α-AlF3(01-12) with one added AlF3 unit, reaction Al* + 3 F* + 3 Hhfac(g) → Al(hfac)3(g) + 3 HF(g) at the added Al atom (originally bonded to 5 F), 1.92 nm² cell by HSE06-D3(BJ)//r2SCAN+rVV10 (remark: r2SCAN+rVV10 missed its lab check on which materials etch) → overall energy of reaction per atom etched 1.73 eV
glassy HfF$_{4}$, reaction Hf* + 4 F* + HI(g) → Hf vacancy + HfF3I(g) + HF(g) at a top Hf atom (originally bonded to 6 F), 1.39 nm² supercell by HSE06-D3(BJ)//r2SCAN+rVV10 (remark: r2SCAN+rVV10 missed its lab check on which materials etch; one site of one small amorphous model) → overall energy of reaction per atom etched 2.95 eV
(0001) surface of LaF$_{3}$, reaction La* + 3 F* + pyridine(g) → La vacancy + LaF3(py)(g) (py = pyridine) at a top La atom (originally bonded to 9 F), 1.33 nm² supercell by ωB97M-V//r2SCAN+rVV10 (remark: not checked against measurements) → overall energy of reaction per atom etched 5.40 eV
β-ZrF4(-111), reaction Zr* + 4 F* + HCl(g) → Zr vacancy + ZrF3Cl(g) + HF(g) at a top Zr atom (originally bonded to 6 F), 1.80 nm² cell by rev-vdW-DF2//r2SCAN+rVV10 (remark: r2SCAN+rVV10 missed its lab check on which materials etch) → overall energy of reaction per atom etched 2.25 eV
surface-fluorinated β-Ga$_{2}$O$_{3}$(010), 11.6 F nm⁻², reaction Ga* + 3 F* + 2 PMe3(g) → Ga vacancy + GaF3(PMe3)2(g) at a top Ga atom (originally bonded to 3 F and 2 O), 1.37 nm² supercell by rev-vdW-DF2//r2SCAN+rVV10 (remark: not checked against measurements; the surface is metastable, as it has a lower form) → overall energy of reaction per atom etched 1.66 eV
glassy GaF$_{3}$, reaction Ga* + 3 F* + 3 HCl(g) → Ga vacancy + GaCl3(g) + 3 HF(g) at a top Ga atom (originally bonded to 5 F), 1.39 nm² supercell by rev-vdW-DF2//r2SCAN+rVV10 (remark: r2SCAN+rVV10 missed its lab check on which materials etch; one site of one small amorphous model) → overall energy of reaction per atom etched 1.34 eV
fivefold site of ScF$_{3}$(100), reaction Sc* + 3 F* + Sn(acac)2(g) → Sc vacancy + ScF2(acac)(g) + SnF(acac)(g) at a top Sc atom (originally bonded to 5 F), 1.62 nm² supercell by ωB97M-V//r2SCAN+rVV10 (remark: r2SCAN+rVV10 missed its lab check on which materials etch; the vacancy's form may be peculiar to r2SCAN+rVV10) → overall energy of reaction per atom etched 4.34 eV
fluorinated α-Al$_{2}$O$_{3}$(0001), θ(F) = 10.2 nm⁻², reaction Al* + 3 F* + HI(g) → Al vacancy + AlF2I(g) + HF(g) at a top Al atom (originally bonded to 3 F and 3 O), 1.37 nm² cell of a rebuilt version of the surface by r2SCAN+rVV10 (remark: this method missed its lab check on which materials etch; the starting site has a lower form; the surface has many rebuilt forms, and lower ones may exist) → overall energy of reaction per atom etched 5.05 eV
periodic bulk crystal of HfF$_{4}$ (C2/c), etch reaction HfF4(s) + 4 HI(g) → HfI4(g) + 4 HF(g) by rev-vdW-DF2//r2SCAN+rVV10 (remark: only r2SCAN+rVV10 has a lab check's verdict) → overall energy of reaction per atom etched 3.41 eV
Cu bulk crystal (Fm-3m), etch reaction Cu(s) + HCl(g) + CNCH3(g) → CuCl(CNCH3)(g) + 0.5 H2(g) by RPBE//r2SCAN+rVV10 (remark: only r2SCAN+rVV10 has a lab check's verdict) → overall energy of reaction per atom etched -0.72 eV
uncovered monoclinic HfO$_{2}$ ($\bar{1}$11), reaction Hf* + 4 CH3COOH(g) → Hf vacancy holding 4 H + Hf(CH3COO)4(g) at a top Hf atom (originally bonded to 6 O), 1.31 nm² supercell by RPBE//r2SCAN+rVV10 (remark: r2SCAN+rVV10 missed its lab check on which materials etch; the last uptake includes an O atom's return to its site) → overall energy of reaction per atom etched -1.33 eV
fluorine-terminated bixbyite-type In$_{2}$O$_{3}$(111) with a F surface density of 3.4 nm⁻², reaction In* + 3 F* + H(Me2amd)(g) → In vacancy + InF2(Me2amd)(g) + HF(g) (Me2amd = N,N'-dimethylacetamidinate) at a top In atom (originally bonded to 3 O and 3 F), 1.78 nm² supercell by ωB97M-V//r2SCAN+rVV10 (remark: r2SCAN+rVV10 missed its lab check on which materials etch) → overall energy of reaction per atom etched 5.91 eV